DFT results

Al6P3As2Sb in C2 by SevenNet-0 (machine-learned potential) => Debye temperature (elastic) 382.1 K
GaAl2AsSb2 in Imm2 by MACE-MPA-0 (machine-learned potential) => Debye temperature (elastic) 271.0 K
AgInTeSe in Pmm2, no. 25 by r²SCAN => Debye temperature (elastic) 164.1 K
Ta2AsP in Pc by r²SCAN+D3(BJ) => Debye temperature (elastic) 419.3 K